First-principles data

r2SCAN gives diffusion of the pair of substitutional O and a vacancy on N sites along the Σ11 (113)[1-10] symmetric tilt grain boundary in rock-salt TiN (remark: not checked against measurements) a point-defect segregation energy from bulk TiN (negative if exothermic) of -0.89 eV.